## ZrHfCo4Si4 in C2/m, No. 12, (010) slab, t_film = 3.7 Å
GGA-PBE results
mean distance to the nearest neighbour: 2.318 Å
distance between the film's outermost nuclei: 2.489 Å
shortest distance between two atoms: 2.221 Å

## rock-salt PbTe in Fm-3m, (110) surface, 9.1 Å film
GGA-PBEsol results
mean distance to the nearest neighbour: 3.032 Å
distance between the film's outermost nuclei: 7.078 Å
shortest distance between two atoms: 3.025 Å

## Au3Cr in Pm-3m, No. 221, (111) slab, t_film = 7.0 Å
GGA-PBEsol results
mean distance to the nearest neighbour: 2.830 Å
distance between the film's outermost nuclei: 4.710 Å
shortest distance between two atoms: 2.825 Å

## Ge2WCrTe6 in R3, sheet, 1 layer
PBE+D3(BJ) results
mean distance to the nearest neighbour: 2.608 Å
height between the outermost atoms: 3.471 Å
lattice constant a: 6.856 Å

## WC-type niobium nitride, (11-20) slab, t_film = 8.8 Å
GGA-PBEsol results
mean distance to the nearest neighbour: 2.142 Å
distance between the film's outermost nuclei: 7.152 Å
shortest distance between two atoms: 2.045 Å

## wurtzite gallium phosphide, (11-20) slab, t_film = 11.6 Å
GGA-PBE results
mean distance to the nearest neighbour: 2.354 Å
distance between the film's outermost nuclei: 10.05 Å
shortest distance between two atoms: 2.317 Å

## 1T-Sc2CCl2 in P-3m1, No. 164, 2D slab, 3 ML
r2SCAN+rVV10 results
mean distance to the nearest neighbour: 2.431 Å
height between the outermost atoms: 23.54 Å
mean spacing of the layers: 8.879 Å

## Ag2NiSn, (100) film, about 9 Å thick (on the ordered crystal's own axes), with Co for the outermost Ni
GGA-PBEsol results
mean distance to the nearest neighbour: 2.699 Å
height between the outermost atoms: 7.124 Å
distance from a replaced site to the nearest atom of the rest of the film: 2.569 Å

## Nb2TaN3 in Cm, No. 8, (010) slab, t_film = 7.3 Å
GGA-PBEsol results
mean distance to the nearest neighbour: 2.127 Å
distance between the film's outermost nuclei: 5.709 Å
shortest distance between two atoms: 2.027 Å

## NbTa, (010) slab, ≈14-Å-thick layer, film plane {110} in the underlying cubic frame, outermost Nb exchanged for Ti
GGA-PBEsol results
mean distance to the nearest neighbour: 2.760 Å
height between the outermost atoms: 11.36 Å
distance from a replaced site to the nearest atom of the rest of the film: 2.732 Å

## FeB-type hafnium monosilicide in Pnma, No. 62, (010) slab, t_film = 5.7 Å
GGA-PBE results
mean distance to the nearest neighbour: 2.545 Å
distance between the film's outermost nuclei: 4.018 Å
shortest distance between two atoms: 2.433 Å

## BiSbSeTe2 in R3m, No. 160, 2D slab, 2 ML
r2SCAN+D3(BJ) results
mean distance to the nearest neighbour: 3.011 Å
height between the outermost atoms: 17.37 Å
mean spacing of the layers: 10.23 Å

## SnHfGe2 in R3m, (11-20) surface, 13.0 Å film
GGA-PBE results
remark: doubtful: the cells may differ in a second way, such as a distortion that only some of them made, so their differences needn't come from the stated change
mean distance to the nearest neighbour: 2.733 Å
distance between the film's outermost nuclei: 8.345 Å
shortest distance between two atoms: 2.654 Å

## Al2Ga3P5 in R3m, No. 160, (11-20) slab, t_film = 5.8 Å
GGA-PBE results
mean distance to the nearest neighbour: 2.357 Å
distance between the film's outermost nuclei: 4.316 Å
shortest distance between two atoms: 2.331 Å

## Zn2BeS2Se in Imm2, No. 44, (010) slab, t_film = 22.2 Å
r²SCAN results
mean distance to the nearest neighbour: 2.198 Å
distance between the film's outermost nuclei: 20.52 Å
shortest distance between two atoms: 2.078 Å

## W2GeSi3 in Amm2, No. 38, (010) slab, t_film = 11.5 Å
GGA-PBE results
mean distance to the nearest neighbour: 2.559 Å
distance between the film's outermost nuclei: 9.843 Å
shortest distance between two atoms: 2.501 Å

## Ga2PAs in P3m1, (11-20) surface, 7.8 Å film
GGA-PBEsol results
mean distance to the nearest neighbour: 2.358 Å
distance between the film's outermost nuclei: 6.504 Å
shortest distance between two atoms: 2.290 Å

## TiO2 in Pnma, (001) surface, 18.1 Å film
GGA-PBE results
mean distance to the nearest neighbour: 1.848 Å
distance between the film's outermost nuclei: 16.77 Å
shortest distance between two atoms: 1.788 Å

## Ga4InAs5 in R3m, No. 160, (11-20) slab, t_film = 4.1 Å
GGA-PBEsol results
mean distance to the nearest neighbour: 2.418 Å
distance between the film's outermost nuclei: 2.889 Å
shortest distance between two atoms: 2.394 Å

## RbMnTe2 in I-4m2, (100) surface, 8.6 Å film
GGA-PBEsol results
mean distance to the nearest neighbour: 2.862 Å
distance between the film's outermost nuclei: 7.353 Å
shortest distance between two atoms: 2.482 Å

## Au in Im-3m, (001) surface, 8.3 Å film
GGA-PBE results
mean distance to the nearest neighbour: 2.835 Å
distance between the film's outermost nuclei: 6.469 Å
shortest distance between two atoms: 2.825 Å

## Ta6C5Si, (100) film, about 10 Å thick ({110} on the underlying cubic axes), with Nb for the outermost Ta
GGA-PBE results
mean distance to the nearest neighbour: 2.169 Å
height between the outermost atoms: 7.909 Å
distance from a replaced site to the nearest atom of the rest of the film: 2.094 Å

## AgCu2AuSn2 in I4mm, (100) surface, 4.1 Å film
GGA-PBEsol results
mean distance to the nearest neighbour: 2.565 Å
distance between the film's outermost nuclei: 3.944 Å
shortest distance between two atoms: 2.484 Å

## AgCrSe2 in R3m, (11-20) surface, 5.6 Å film
GGA-PBE results
mean distance to the nearest neighbour: 2.486 Å
distance between the film's outermost nuclei: 4.078 Å
shortest distance between two atoms: 2.438 Å